Computed values

When Rb$_4$Cd$_4$O$_2$Se$_3$S (P1) is calculated with HSE, the mean distance from S to its 3 nearest neighbours is 2.612 Å.

When NbSn$_2$S$_4$Se$_2$ (C2/m) is calculated with r2SCAN+D3(BJ), the mean distance from S to its 3 nearest neighbours is 2.557 Å.

We ran r2SCAN+D3(BJ) on Ti3Se3S2Te (Cm) and found that its mean distance from S to its 3 nearest neighbours is 2.406 Å and its mean distance from Se to its 3 nearest neighbours is 2.554 Å.

We ran r2SCAN+rVV10 on ordered SnTe$_{0.625}$S$_{0.375}$ (Cm) and found that its mean distance from S to its 3 nearest neighbours is 2.653 Å and its mean distance from Te to its 3 nearest neighbours is 2.972 Å.

We ran HSE on HfZr2TiS4O4 (C2) and found that its mean distance from S to its 3 nearest neighbours is 2.564 Å.

We ran r2SCAN+D3(BJ) on Ag$_2$TeSO$_6$ (Cm) and found that its mean distance from S to its 3 nearest neighbours is 1.523 Å and its mean distance from Te to its 3 nearest neighbours is 1.876 Å.